Relaxed structures from a DFT study of As on Si's site next to interstitial Si in Si (Fd-3m)

They can include metastable forms and reference structures, such as a clean host or a free molecule. Learned potentials proposed many of the starting structures, and made any amorphous part.

A periodic cell (AsSi216, charge -1), relaxed in HSE06:
217
Lattice="16.3327 0 0 0 0 16.3327 0 -16.3327 0" pbc="T T T"
Si 8.884 -12.941 0.64
Si 0.692 -15.654 0.673
Si 6.134 -15.662 0.662
Si 11.587 -15.659 0.667
Si 3.411 -12.936 0.67
Si 14.292 -12.93 0.676
Si 0.678 -10.208 0.676
Si 6.134 -10.214 0.673
Si 11.564 -10.207 0.686
Si 3.408 -7.487 0.678
Si 8.851 -7.493 0.681
Si 14.289 -7.481 0.689
Si 0.686 -4.754 0.681
Si 6.134 -4.775 0.678
Si 11.573 -4.765 0.679
Si 3.417 -2.055 0.659
Si 8.854 -2.048 0.673
Si 14.303 -2.043 0.675
Si 4.778 -14.302 2.021
Si 10.228 -14.299 2.021
Si 15.655 -14.292 2.031
Si 2.043 -11.575 2.025
Si 7.552 -11.574 1.98
Si 12.93 -11.568 2.038
Si 4.766 -8.854 2.037
Si 15.654 -8.847 2.044
Si 2.044 -6.123 2.037
Si 7.487 -6.14 2.043
Si 12.93 -6.123 2.049
Si 4.772 -3.415 2.028
Si 10.211 -3.408 2.039
Si 15.658 -3.4 2.045
Si 2.055 -0.714 2.004
Si 7.494 -0.688 2.032
Si 12.943 -0.685 2.035
Si 10.204 -8.85 2.052
Si 3.415 -15.706 3.349
Si 6.224 -12.949 3.303
Si 8.876 -15.666 3.381
Si 14.298 -15.651 3.399
Si 0.679 -12.926 3.389
Si 11.569 -12.931 3.395
Si 3.405 -10.226 3.386
Si 8.839 -10.21 3.408
Si 14.286 -10.207 3.401
Si 0.689 -7.487 3.401
Si 6.126 -7.502 3.408
Si 11.569 -7.489 3.406
Si 3.407 -4.765 3.396
Si 8.852 -4.778 3.397
Si 14.299 -4.765 3.404
Si 6.137 -2.063 3.386
Si 11.585 -2.051 3.394
Si 0.69 -2.038 3.401
Si 4.862 -11.609 4.616
Si 2 -14.39 4.668
Si 7.522 -14.313 4.735
Si 4.787 -0.706 4.745
Si 12.931 -14.29 4.756
Si 10.206 -11.574 4.76
Si 15.644 -11.572 4.758
Si 7.449 -8.883 4.789
Si 2.062 -8.843 4.756
Si 12.928 -8.845 4.77
Si 4.765 -6.128 4.758
Si 10.201 -6.139 4.768
Si 15.655 -6.127 4.768
Si 2.047 -3.405 4.76
Si 7.497 -3.418 4.758
Si 12.935 -3.411 4.764
Si 10.228 -0.694 4.754
Si 15.655 -0.678 4.767
Si 3.784 -13.356 5.67
Si 6.276 -15.796 6.083
Si 0.678 -15.655 6.141
Si 11.575 -15.654 6.119
Si 8.847 -12.938 6.118
Si 14.28 -12.923 6.121
Si 6.06 -10.264 6.146
Si 11.561 -10.207 6.126
Si 0.59 -10.108 6.079
Si 3.402 -7.475 6.128
Si 8.829 -7.503 6.121
Si 14.259 -7.452 6.133
Si 0.682 -4.761 6.126
Si 6.129 -4.771 6.121
Si 11.573 -4.778 6.12
Si 8.908 -2.1 6.111
Si 3.414 -2.046 6.116
Si 14.291 -2.042 6.123
Si 4.925 -14.483 7.408
Si 10.211 -14.295 7.48
Si 15.64 -14.272 7.484
Si 7.473 -11.592 7.485
Si 12.924 -11.562 7.49
Si 4.718 -8.852 7.501
Si 10.195 -8.851 7.489
Si 15.604 -8.793 7.494
Si 2.037 -6.119 7.492
Si 7.481 -6.134 7.489
Si 12.913 -6.111 7.496
Si 4.77 -3.406 7.482
Si 10.238 -3.434 7.488
Si 15.651 -3.4 7.486
Si 7.583 -0.771 7.484
Si 2.05 -0.69 7.48
Si 12.933 -0.679 7.486
As 3.55 -12.249 7.626
Si 1.593 -11.143 7.862
Si 8.863 -15.665 8.843
Si 3.423 -15.646 8.796
Si 14.292 -15.645 8.845
Si 6.105 -12.953 8.821
Si 11.564 -12.929 8.847
Si 8.827 -10.215 8.841
Si 6.107 -7.491 8.843
Si 11.555 -7.483 8.848
Si 3.403 -4.759 8.849
Si 8.846 -4.769 8.843
Si 0.679 -2.037 8.843
Si 6.138 -2.048 8.839
Si 11.574 -2.044 8.844
Si 0.538 -12.889 8.94
Si 14.276 -10.196 8.857
Si 0.666 -7.46 8.865
Si 14.282 -4.75 8.85
Si 3.329 -10.015 9.004
Si 2.068 -14.234 10.138
Si 7.499 -14.288 10.191
Si 12.927 -14.284 10.213
Si 10.199 -11.567 10.205
Si 4.742 -11.545 10.183
Si 7.47 -8.851 10.209
Si 12.917 -8.836 10.212
Si 4.76 -6.117 10.216
Si 10.202 -6.122 10.211
Si 15.64 -6.102 10.215
Si 2.043 -3.394 10.207
Si 7.489 -3.405 10.206
Si 12.932 -3.39 10.212
Si 4.765 -0.675 10.185
Si 10.218 -0.683 10.207
Si 15.663 -0.664 10.205
Si 15.558 -11.549 10.302
Si 2.004 -8.702 10.355
Si 0.71 -15.615 11.528
Si 6.131 -15.648 11.549
Si 11.571 -15.651 11.568
Si 3.406 -12.906 11.552
Si 8.848 -12.933 11.567
Si 14.235 -12.924 11.63
Si 0.657 -10.185 11.6
Si 6.112 -10.21 11.577
Si 11.557 -10.204 11.569
Si 8.837 -7.486 11.563
Si 14.286 -7.478 11.572
Si 6.128 -4.76 11.568
Si 11.569 -4.759 11.567
Si 0.679 -4.747 11.575
Si 3.411 -2.031 11.559
Si 8.85 -2.041 11.562
Si 14.298 -2.026 11.565
Si 3.406 -7.395 11.661
Si 4.763 -14.283 12.906
Si 10.209 -14.288 12.928
Si 15.662 -14.288 12.918
Si 2.04 -11.561 12.925
Si 7.489 -11.565 12.926
Si 4.765 -8.834 12.941
Si 10.2 -8.841 12.927
Si 7.484 -6.124 12.929
Si 12.927 -6.118 12.932
Si 4.765 -3.396 12.925
Si 10.209 -3.4 12.928
Si 15.651 -3.387 12.93
Si 2.043 -0.662 12.907
Si 7.485 -0.679 12.916
Si 12.935 -0.673 12.929
Si 12.894 -11.557 12.962
Si 15.635 -8.832 12.955
Si 2.032 -6.065 12.986
Si 8.849 -15.657 14.279
Si 3.41 -15.647 14.273
Si 14.306 -15.649 14.283
Si 0.682 -12.925 14.285
Si 6.126 -12.931 14.277
Si 11.562 -12.933 14.299
Si 3.402 -10.203 14.289
Si 8.849 -10.21 14.288
Si 14.275 -10.199 14.307
Si 0.676 -7.471 14.306
Si 6.128 -7.482 14.296
Si 11.566 -7.484 14.29
Si 8.849 -4.765 14.287
Si 14.293 -4.757 14.29
Si 3.409 -4.732 14.316
Si 0.69 -2.026 14.279
Si 6.133 -2.043 14.28
Si 11.574 -2.04 14.286
Si 2.047 -14.291 15.64
Si 7.491 -14.294 15.636
Si 12.941 -14.291 15.642
Si 4.768 -11.569 15.643
Si 10.221 -11.565 15.64
Si 15.649 -11.567 15.648
Si 7.489 -8.847 15.649
Si 7.488 -3.407 15.647
Si 4.769 -0.683 15.633
Si 10.212 -0.682 15.645
Si 15.66 -0.677 15.647
Si 2.041 -8.844 15.653
Si 12.921 -8.839 15.665
Si 4.766 -6.122 15.652
Si 10.208 -6.125 15.653
Si 15.648 -6.115 15.663
Si 2.041 -3.387 15.651
Si 12.933 -3.4 15.652
